Within PBEsol on rescaled r2SCAN geometries, a suspended (10-11)-oriented film, 2.9 nm in thickness, of titanium (Ti) (space group P6$_3$/mmc) (26 atomic layers, both faces Ti-terminated and cut 0.37 Å above the next layer) (remark: not checked against measurements) is found to have an excess energy over the bulk crystal (0 K) of 0.154 eV/atom and an excess energy per nominal surface area (0 K) of 2.12 J/m².
Within r²SCAN, a freestanding [001]-oriented nanowire, 0.78 nm in diameter, of titanium disilicide (TiSi$_2$) (space group Cmcm) (12 atoms per repeat, as Ti4Si8) (remark: not checked against measurements; magnetic here, unlike the bulk, perhaps spuriously) is found to have an excess energy over the bulk crystal (0 K) of 0.947 eV/atom and an excess energy per nominal surface area (0 K) of 2.08 J/m².